H interstitial in amorphous In-Ge-O (In:Ge = 5:1), simulation cell of 155 atoms, sample ID 6 | DFT (r2SCAN) (remark: a learned potential made the glass; not checked against measurements; the RPA puts such levels lower in energy) | thermodynamic transition level (+1/-1) below E_C (most favorable site per charge state, only hydride configurations at q = -1): -1.39 eV | E_c − E(+1/-1), lowest-energy site for each charge state: -1.19 eV
gaseous MoCp2(NH2), name: amidobis(cyclopentadienyl)molybdenum | G0W0@ωB97X-D3(BJ)//ωB97X-D3(BJ) (remark: not checked against measurements) | binding energy of occupied level 7, counted from the highest, with levels of like energy grouped: 9.1 eV | binding energy of occupied level 8, counted from the highest, with levels of like energy grouped: 9.3 eV | binding energy of occupied level 9, counted from the highest, with levels of like energy grouped: 9.7 eV | binding energy of occupied level 10, counted from the highest, with levels of like energy grouped: 11.5 eV | binding energy of occupied level 11, counted from the highest, with levels of like energy grouped: 12.3 eV | binding energy of occupied level 12, counted from the highest, with levels of like energy grouped: 13.1 eV
CuAu-type InGaAs₂, complex formed by a missing In atom and a Si-for-Ga substitution, In and Ga in alternate (001) planes (the real alloy is mostly random), charge 0, C1 symmetry, local vibrational mode: the highest of 3 | PBEsol at r²SCAN's lattice | vibrational wavenumber in the harmonic approximation using a cell with 64 sites and a single k point: 341 cm⁻¹
amorphous In-Ga-Zn oxide (In:Ga:Zn = 3:1:1), Ga atom (bonded to 4 O; 2.08 Å from the defect) at an O vacancy (charge +2; the missing O was bonded to 1 In, 1 Ga and 1 Zn; nearest metals In at 2.1 Å, Ga at 2.1 Å, Zn at 2.4 Å, In at 3.2 Å and Ga at 3.3 Å) | DFT (r2SCAN) (remark: not checked against measurements; a learned potential made the glass; without the cell's charged background, about 0.2 eV higher per unit of positive charge; with the core hole its sign may differ) | initial-state contribution to the Ga 1s binding energy shift from the average over Ga atoms in the defect-free film: 0.36 eV | ΔE_B(Ga 1s, initial state) with respect to the same site in the defect-free cell: 0.34 eV
wurtzite AlN with O on 6.25% of the anion sites and compensating vacancies on 2.08% of the cation sites, (0001) film at -2% biaxial strain, Al47N45O3 cell, uniform polarization reversal through the layered hexagonal structure | HSE06 on r²SCAN+rVV10 geometries (remark: not checked against measurements) | polarization switching barrier: 562.1 meV per formula unit
an adatom of Zr on free-standing monolayer 2H-MoTe2 | hybrid DFT (HSE06) (remark: the same atoms are lower as another defect; such sites, shapes and spins missed their lab check) | height of the Zr atom above the outermost atomic plane (q = -1): 1.74 angstrom | net Bader charge of Zr in the -1 charge state: 0.92 e
aqueous [TaO(C9H6NO)(OH)3]⁻, distorted octahedral, singlet, ligand bound by 1 phenolic O and 1 ring N; ligand, in any protonation state: 8-hydroxyquinolinate | B3LYP-D4/C-PCM with no outer waters | phenolic O–Ta bond distance: 2.086 angstrom | length of the bond between Ta and the ring N of the ligand: 2.459 angstrom | Ta–O(oxo) bond distance: 1.792 angstrom | shortest Ta–O(hydroxo) bond distance: 1.999 angstrom | Ta–OH bond length (max): 2.012 angstrom
gas-phase dissociative electron attachment e⁻ + GeMe3Et → GeMe3⁻ + C2H5 | CCSD(T)//ωB97X-D3(BJ) (remark: not checked against measurements) | reaction threshold energy from thermochemistry at 0 K: 2.09 eV